Simulation summary

Cl-substituted cubic ZnS (F-43m) ([Cl] = 1.6×10²¹ cm⁻³, 6.25% of S sites), periodic neutral impurities, r2SCAN lattice of the undoped host, spin-orbit coupling neglected
functional: LAK on r2SCAN geometries
remark: the same calculation in HSE06 missed its lab check; the sampled k-points may miss some valleys
Fermi level position above the VBM: 4.156 eV
optical band gap widening: 1.113 eV

Ce-substituted InGaZnO4 (R3m, 11.1% of the In sublattice, 1.4×10²¹ cm⁻³), gallium and zinc occupying different crystal layers, neutral dopant superlattice, r2SCAN cell parameters of the undoped host, SOC excluded
functional: LAK on r2SCAN geometries
remark: the same calculation in HSE06 missed its lab check; dopant states pin the Fermi level, so the carrier count is an estimate
Fermi level position above the VBM: 2.810 eV
optical band gap widening: 0.832 eV
electron optical mass: 0.356 m0
Drude plasma frequency: 1.28 eV